| Crystal | Case | Functional | Remark | Result |
|---|---|---|---|---|
| gaseous TeMe(OSiMe3) | name: methyl(trimethylsiloxo)tellurium | ωB97M-V//ωB97X-D3(BJ) | - | change in the cation's energy on relaxing from the neutral's geometry -0.34 eV |
| gaseous CoCp(NCMe) | name: (acetonitrile)(cyclopentadienyl)cobalt | ωB97M-V//ωB97X-D3(BJ) | a ground state's spin is unsure | change in the cation's energy on relaxing from the neutral's geometry (the cation is rearranged) -1.24 eV |